| crystal | case | method | remark | result |
|---|---|---|---|---|
| gaseous GeMeCl3 | name: trichloro(methyl)germane | binary-encounter-Bethe (BEB) theory on Hartree-Fock orbitals with an ωB97M-V threshold | not checked against measurements | total electron-impact ionization cross section at the peak 14.5 Å²; electron energy at the ionization cross section maximum 71 eV |
| gaseous YBr | name: yttrium monobromide | binary-encounter-Bethe (BEB) theory on Hartree-Fock orbitals with an ωB97M-V threshold | not checked against measurements; Hartree-Fock's electronic state may differ from DFT's | total electron-impact ionization cross section at the peak 10.3 Å²; electron energy at the ionization cross section maximum 48 eV |
| gaseous MoCl(CO) | name: carbonylchloromolybdenum | binary-encounter-Bethe (BEB) theory on Hartree-Fock orbitals with an ωB97M-V threshold | not checked against measurements; Hartree-Fock's electronic state may differ from DFT's | total electron-impact ionization cross section at the peak 10.9 Å²; electron energy at the ionization cross section maximum 74 eV |
| gaseous HfF2(NH3) | name: amminedifluorohafnium | binary-encounter-Bethe (BEB) theory on Hartree-Fock orbitals with an ωB97M-V threshold | not checked against measurements; Hartree-Fock's electronic state may differ from DFT's; the spin-orbit correction may lower a closed shell slightly too much | total electron-impact ionization cross section at the peak 9.64 Å²; electron energy at the ionization cross section maximum 78 eV |
| gaseous Et2O | name: diethyl ether | binary-encounter-Bethe (BEB) theory on Hartree-Fock orbitals with an ωB97M-V threshold | - | total electron-impact ionization cross section at the peak 12.3 Å² |
| gaseous SeCl(NMe2) | name: chloro(dimethylamido)selenium | binary-encounter-Bethe (BEB) theory on Hartree-Fock orbitals with an ωB97M-V threshold | not checked against measurements | total electron-impact ionization cross section at the peak 14.5 Å²; electron energy at the ionization cross section maximum 71 eV |
| gaseous GaEt2 | name: diethylgallium | binary-encounter-Bethe (BEB) theory on Hartree-Fock orbitals with an ωB97M-V threshold | not checked against measurements | total electron-impact ionization cross section at the peak 14.8 Å²; electron energy at the ionization cross section maximum 71 eV |
| gaseous Y(OH) | name: hydroxoyttrium | binary-encounter-Bethe (BEB) theory on Hartree-Fock orbitals with an ωB97M-V threshold | not checked against measurements; Hartree-Fock's electronic state may differ from DFT's | total electron-impact ionization cross section at the peak 7.88 Å²; electron energy at the ionization cross section maximum 48 eV |
| gaseous BH2(OMe) | name: methoxyborane | binary-encounter-Bethe (BEB) theory on Hartree-Fock orbitals with an ωB97M-V threshold | not checked against measurements | total electron-impact ionization cross section at the peak 6.60 Å²; electron energy at the ionization cross section maximum 82 eV |
| gaseous SbCl2(SMe) | name: dichloro(methanethiolato)antimony | binary-encounter-Bethe (BEB) theory on Hartree-Fock orbitals with an ωB97M-V threshold | not checked against measurements | total electron-impact ionization cross section at the peak 17.0 Å²; electron energy at the ionization cross section maximum 65 eV |
| gaseous GeH3(SiH3) | name: (silyl)germane | binary-encounter-Bethe (BEB) theory on Hartree-Fock orbitals with an ωB97M-V threshold | not checked against measurements | total electron-impact ionization cross section at the peak 9.10 Å²; electron energy at the ionization cross section maximum 58 eV |
| gaseous Ta(NtBu) | name: (tert-butylimido)tantalum | binary-encounter-Bethe (BEB) theory on Hartree-Fock orbitals with an ωB97M-V threshold | not checked against measurements; its ionization threshold is unsure; Hartree-Fock's electronic state may differ from DFT's | total electron-impact ionization cross section at the peak 18.2 Å²; electron energy at the ionization cross section maximum 68 eV |
| gaseous Si(NH2)3 | name: triamidosilicon | binary-encounter-Bethe (BEB) theory on Hartree-Fock orbitals with an ωB97M-V threshold | not checked against measurements | total electron-impact ionization cross section at the peak 11.0 Å²; electron energy at the ionization cross section maximum 74 eV |
| gaseous HfFCl2 | name: dichlorofluorohafnium | binary-encounter-Bethe (BEB) theory on Hartree-Fock orbitals with an ωB97M-V threshold | not checked against measurements; Hartree-Fock's electronic state may differ from DFT's | total electron-impact ionization cross section at the peak 10.7 Å²; electron energy at the ionization cross section maximum 76 eV |
| gaseous SiMe3(NC4H8) | name: trimethyl(pyrrolidino)silane | binary-encounter-Bethe (BEB) theory on Hartree-Fock orbitals with an ωB97M-V threshold | not checked against measurements | total electron-impact ionization cross section at the peak 23.9 Å²; electron energy at the ionization cross section maximum 74 eV |
| gaseous RuOF2 | name: difluorooxoruthenium | binary-encounter-Bethe (BEB) theory on Hartree-Fock orbitals with an ωB97M-V threshold | not checked against measurements; Hartree-Fock's electronic state may differ from DFT's | total electron-impact ionization cross section at the peak 7.09 Å²; electron energy at the ionization cross section maximum 112 eV |
| gaseous Hguan | name: N,N'-diisopropyl-N'',N''-dimethylguanidine | binary-encounter-Bethe (BEB) theory on Hartree-Fock orbitals with an ωB97M-V threshold | - | total electron-impact ionization cross section at the peak 29.0 Å² |
| gaseous Si(vinyl)Cl | name: chloro(vinyl)silicon | binary-encounter-Bethe (BEB) theory on Hartree-Fock orbitals with an ωB97M-V threshold | not checked against measurements | total electron-impact ionization cross section at the peak 11.3 Å²; electron energy at the ionization cross section maximum 66 eV |
| gaseous Ru(EtCp)Me | name: (ethylcyclopentadienyl)(methyl)ruthenium | binary-encounter-Bethe (BEB) theory on Hartree-Fock orbitals with an ωB97M-V threshold | not checked against measurements; Hartree-Fock's electronic state may differ from DFT's | total electron-impact ionization cross section at the peak 25.1 Å²; electron energy at the ionization cross section maximum 74 eV |
| gaseous FeH(CO)2 | name: dicarbonylhydridoiron | binary-encounter-Bethe (BEB) theory on Hartree-Fock orbitals with an ωB97M-V threshold | not checked against measurements; Hartree-Fock's electronic state may differ from DFT's; a ground state's spin is unsure | total electron-impact ionization cross section at the peak 8.40 Å²; electron energy at the ionization cross section maximum 95 eV |
| gaseous B(CF3) | name: (trifluoromethyl)boron | binary-encounter-Bethe (BEB) theory on Hartree-Fock orbitals with an ωB97M-V threshold | not checked against measurements | total electron-impact ionization cross section at the peak 5.94 Å²; electron energy at the ionization cross section maximum 106 eV |
| gaseous Ru(allyl)Br(CO)2 | name: (allyl)bromodicarbonylruthenium | binary-encounter-Bethe (BEB) theory on Hartree-Fock orbitals with an ωB97M-V threshold | not checked against measurements; Hartree-Fock's electronic state may differ from DFT's | total electron-impact ionization cross section at the peak 20.7 Å²; electron energy at the ionization cross section maximum 78 eV |
| gaseous Ta(NH2)5 | name: pentaamidotantalum | binary-encounter-Bethe (BEB) theory on Hartree-Fock orbitals with an ωB97M-V threshold | not checked against measurements; Hartree-Fock's electronic state may differ from DFT's | total electron-impact ionization cross section at the peak 17.6 Å²; electron energy at the ionization cross section maximum 78 eV |
| gaseous Mo(CO)5(CNMe) | name: pentacarbonyl(methyl isocyanide)molybdenum | binary-encounter-Bethe (BEB) theory on Hartree-Fock orbitals with an ωB97M-V threshold | not checked against measurements; its ionization threshold is unsure; Hartree-Fock's electronic state may differ from DFT's | total electron-impact ionization cross section at the peak 24.4 Å²; electron energy at the ionization cross section maximum 86 eV |
| gaseous ZrCp2Me2 | name: bis(cyclopentadienyl)dimethylzirconium | binary-encounter-Bethe (BEB) theory on Hartree-Fock orbitals with an ωB97M-V threshold | not checked against measurements; Hartree-Fock's electronic state may differ from DFT's | total electron-impact ionization cross section at the peak 31.8 Å²; electron energy at the ionization cross section maximum 73 eV |
| gaseous Ge(SiCl3)Cl3 | name: trichloro(trichlorosilyl)germane | binary-encounter-Bethe (BEB) theory on Hartree-Fock orbitals with an ωB97M-V threshold | not checked against measurements | total electron-impact ionization cross section at the peak 22.3 Å²; electron energy at the ionization cross section maximum 72 eV |
| gaseous SiCl3(NiPr2) | name: trichloro(diisopropylamino)silane | binary-encounter-Bethe (BEB) theory on Hartree-Fock orbitals with an ωB97M-V threshold | not checked against measurements | total electron-impact ionization cross section at the peak 28.6 Å²; electron energy at the ionization cross section maximum 75 eV |
| gaseous SeMe(SMe) | name: (methanethiolato)(methyl)selenium | binary-encounter-Bethe (BEB) theory on Hartree-Fock orbitals with an ωB97M-V threshold | not checked against measurements | total electron-impact ionization cross section at the peak 13.8 Å²; electron energy at the ionization cross section maximum 64 eV |
| gaseous ZnFI | name: fluoroiodozinc | binary-encounter-Bethe (BEB) theory on Hartree-Fock orbitals with an ωB97M-V threshold | not checked against measurements | total electron-impact ionization cross section at the peak 8.31 Å²; electron energy at the ionization cross section maximum 70 eV |
| gaseous AlH2(tBu) | name: (tert-butyl)dihydridoaluminium | binary-encounter-Bethe (BEB) theory on Hartree-Fock orbitals with an ωB97M-V threshold | not checked against measurements | total electron-impact ionization cross section at the peak 14.7 Å²; electron energy at the ionization cross section maximum 68 eV |
| gaseous AlH(PH3) | name: hydrido(phosphine)aluminium | binary-encounter-Bethe (BEB) theory on Hartree-Fock orbitals with an ωB97M-V threshold | not checked against measurements | total electron-impact ionization cross section at the peak 9.77 Å²; electron energy at the ionization cross section maximum 50 eV |
| gaseous MoCp(OH) | name: (cyclopentadienyl)(hydroxo)molybdenum | binary-encounter-Bethe (BEB) theory on Hartree-Fock orbitals with an ωB97M-V threshold | not checked against measurements; Hartree-Fock's electronic state may differ from DFT's | total electron-impact ionization cross section at the peak 18.2 Å²; electron energy at the ionization cross section maximum 74 eV |